DFT results

We ran HSEsol on Al2Ga2In4Sb5As3 (Pm, no. 6) (remark: doubtful: it includes the strain energy of another functional's geometry) and found that its excess enthalpy over a mechanical mixture of R3m In2GaAlAs4 and R3m In2GaAlSb4 is 29.39 meV atom⁻¹.